Calculated properties

compound & space group & case & experimental value & theory & remark & highest-frequency Γ mode without LO–TO splitting [cm⁻¹] \\
\hline
cubic TiPbO₃ & - & pressurized to 4 GPa & TiPbO3 (tetragonal, P4mm) at ambient pressure: highest zone-centre phonon 794 cm⁻¹ (single crystal, A1(LO3) mode, Raman) & PBEsol & without LO-TO splitting & 520 \\
SnMgN₂ & #156 & - & - & PBEsol & without LO-TO splitting & 658 \\
Sr₂BN₂Br & #166 & ε_biax = -1% in the (0001) plane & - & PBEsol & without LO-TO splitting & 1736 \\
ordered Zr₀.₅Ti₀.₅S₂ & #164 & under +3.6% shear between [0001] and [11̄00] & - & PBE+D3(BJ) & without LO-TO splitting & 368 \\
ordered AlSe₀.₇₅S₀.₂₅ & #156 & uniaxial [112̄0] strain of -1% & - & PBE+D3(BJ) & without LO-TO splitting & 473 \\
Na3OCl & Pm-3m & +2% biaxial strain in the (001) plane & - & r2SCAN & without LO-TO splitting & 441 \\
CdPb₅S₄Se₂ & #12 & - & - & SevenNet-l3i5 (machine-learned potential) & without LO-TO splitting & 219 \\
ordered GaTe₀.₂₅Se₀.₂₅S₀.₅ & #156 & - & - & PET-OMat-S+D3(BJ) (machine-learned potential) & without LO-TO splitting & 324 \\